First-principles data

Calculations on Sr₁₆Si₇O₂₉(NO₃) (P1, triclinic) with r2SCAN0 (remark: the magnetic order is undecided) yield a largest atomic moment of 0.33 μB and a magnetisation of 0.02 T.
Calculations on Ge3Te4 (R-3m) with r2SCAN meta-GGA yield a volume of 28.1 Å³/atom.
Calculations on Bi14PdBr16 (P-1) with r2SCAN+rVV10 yield a formation energy of -0.56 eV/atom.
Calculations on orthorhombic lanthanum yttrium oxide (Pnma, orthorhombic) with r2SCAN+rVV10, with faces that a learned potential relaxed and DFT didn't yield a formation energy of a 5 nm particle, from slabs that a learned potential relaxed and DFT didn't of -3.657 eV per atom.
Calculations on the Sr₄LaO(BO₃)₃ (010) surface (Cm, monoclinic) with r2SCAN meta-GGA (remark: perhaps lowered by a distortion) yield a surface energy of 1.89 J/m2.
With r2SCAN+rVV10, we obtain for ZnAl2SiN4 (I-42m) a volume of 10.3 Å³/atom.
Calculations on Lu₃Pd₂Ga₉ (Immm, orthorhombic) with r2SCAN meta-GGA yield a formation energy of -0.64 eV/atom.
With r2SCAN meta-GGA, we obtain for the Sc₇Si₂Te₂ (010) surface (Imm2, orthorhombic) an adsorption energy of whole H2 in r2SCAN of -0.24 eV.
With r2SCAN+D4, we obtain for kermesite (Sb2OS2) (P-1) a calculated band gap of a free layer of 2.27 eV.
With r2SCAN meta-GGA, we obtain for the Nb₇Rh (011̄2) surface (R3̄m, rhombohedral) an adsorption energy of whole N2 in r2SCAN of -3.17 eV.
Calculations on a Mo_Cu center in Cu₂GeTeS₂ (Imm2, orthorhombic) with r2SCAN, against HSE06's band edges yield a defect's donor level, below the conduction-band bottom of 0.24 eV, a defect's deepest level, from the nearer band edge of 0.24 eV and a peak of the defect's emission of 0.64 eV.
With r2SCAN meta-GGA, we obtain for FePd3 (I4/mmm) a shear modulus of 61 GPa and a Young's modulus of 166 GPa.